PET-MAD-S 1.6 (machine-learned potential) predicts that Hf3Pd2Sn3 in P-62m has a Hill-averaged shear modulus GH of 52.23 GPa, a Young's modulus (Voigt–Reuss–Hill average) of 135.6 GPa, an elastic constant C11 of 182.4 GPa, an elastic constant C12 of 68.02 GPa, an elastic constant C13 of 85.78 GPa and an elastic constant C33 of 165.0 GPa. SevenNet-0 (machine-learned potential) predicts that PbInTe2 in P4/mmm has a Hill-averaged shear modulus GH of 18.93 GPa, a Young's modulus (Voigt–Reuss–Hill average) of 48.69 GPa, an elastic constant C11 of 60.88 GPa, an elastic constant C12 of 39.46 GPa, an elastic constant C13 of 12.53 GPa and an elastic constant C33 of 90.62 GPa. PET-OMAD-S (machine-learned potential) gives Ru3Zr3Si2Ge in P-62c a Hill-averaged shear modulus GH of 88.61 GPa, a Young's modulus (Voigt–Reuss–Hill average) of 229.0 GPa, a highest Γ-point phonon frequency of the simulation cell of 413.5 cm-1, a relative energy taking the P-62m atomic ordering with 50% unlike-species pairs as zero of -47.73 meV per atom, a Poisson's ratio (Voigt–Reuss–Hill average) of 0.292 and a speed of sound (longitudinal, polycrystalline) of 6.043 km/s. PET-OMat-S (machine-learned potential) predicts that FeIr8 in I4/mmm has a Hill-averaged shear modulus GH of 205.8 GPa, a Young's modulus (Voigt–Reuss–Hill average) of 487.6 GPa, an elastic constant C11 of 565.2 GPa, an elastic constant C12 of 63.89 GPa, an elastic constant C13 of 150.5 GPa and an elastic constant C33 of 458.8 GPa. DFT-r2SCAN predicts that NiAg in Pmma (remark: doubtful) has a Hill-averaged shear modulus GH of 30.36 GPa, a Young's modulus (Voigt–Reuss–Hill average) of 84.84 GPa, a Poisson's ratio (Voigt–Reuss–Hill average) of 0.397, a speed of sound (longitudinal, polycrystalline) of 4.232 km/s, a transverse elastic wave velocity in the polycrystal of 1.747 km/s and a θD from elastic constants of 244.8 K. SevenNet-l3i5+D3(BJ) (machine-learned potential) gives Al2InSc2N5 in P-1 a Hill-averaged shear modulus GH of 121.2 GPa, a Young's modulus (Voigt–Reuss–Hill average) of 303.3 GPa, a Poisson's ratio (Voigt–Reuss–Hill average) of 0.252, a speed of sound (longitudinal, polycrystalline) of 8.385 km/s, a transverse elastic wave velocity in the polycrystal of 4.829 km/s and a θD from elastic constants of 728.9 K. PET-OMat-S (machine-learned potential) gives Ge4S3Te in C2/m a Hill-averaged shear modulus GH of 28.04 GPa, a Young's modulus (Voigt–Reuss–Hill average) of 71.54 GPa, a Poisson's ratio (Voigt–Reuss–Hill average) of 0.275, a speed of sound (longitudinal, polycrystalline) of 4.307 km/s, a transverse elastic wave velocity in the polycrystal of 2.398 km/s and a θD from elastic constants of 284.2 K. DFT-r2SCAN predicts that InCdPS in R3m has a Hill-averaged shear modulus GH of 25.95 GPa, a Young's modulus (Voigt–Reuss–Hill average) of 68.67 GPa, an elastic constant C11 of 106.9 GPa, an elastic constant C12 of 46.66 GPa and an elastic constant C13 of 40.66 GPa. MACE-MPA-0 (machine-learned potential) predicts that ScTiPbN in P-6m2 has a Hill-averaged shear modulus GH of 57.02 GPa, a Young's modulus (Voigt–Reuss–Hill average) of 140.7 GPa, a highest Γ-point phonon frequency of the simulation cell of 397.5 cm-1, a relative energy taking the P-3m1 atomic ordering with 0% unlike-species pairs as zero of -23.29 meV per atom, a Poisson's ratio (Voigt–Reuss–Hill average) of 0.234 and a speed of sound (longitudinal, polycrystalline) of 4.563 km/s. PET-OMat-S (machine-learned potential) gives Sr2V2O7 in C2/m a Hill-averaged shear modulus GH of 24.64 GPa, a Young's modulus (Voigt–Reuss–Hill average) of 65.13 GPa, a Poisson's ratio (Voigt–Reuss–Hill average) of 0.322, a speed of sound (longitudinal, polycrystalline) of 5.241 km/s, a transverse elastic wave velocity in the polycrystal of 2.688 km/s and a θD from elastic constants of 347.1 K. SevenNet-l3i5 (machine-learned potential) predicts that CdBa2O3 in I4/mmm (lattice parameters set to Sr2CdO3 values) has a Hill-averaged shear modulus GH of 39.55 GPa, a Young's modulus (Voigt–Reuss–Hill average) of 108.0 GPa, an elastic constant C11 of 182.1 GPa, an elastic constant C12 of 141.3 GPa, an elastic constant C13 of 73.48 GPa and an elastic constant C33 of 256.7 GPa. DFT-r2SCAN predicts that In6CuCo5 in Cmmm (remark: doubtful) has a Hill-averaged shear modulus GH of 56.55 GPa, a Young's modulus (Voigt–Reuss–Hill average) of 146.4 GPa, a Poisson's ratio (Voigt–Reuss–Hill average) of 0.294, a speed of sound (longitudinal, polycrystalline) of 4.545 km/s, a transverse elastic wave velocity in the polycrystal of 2.454 km/s and a θD from elastic constants of 327.6 K.